We ran GGA-PBEsol on O3PdSr [P6_3/mmc, hexagonal] and found that its energy of formation is -1.46 eV per atom.
We ran TM on AlCd3Pt4 [I4/mmm, tetragonal] and found that its energy of formation is -0.48 eV per atom.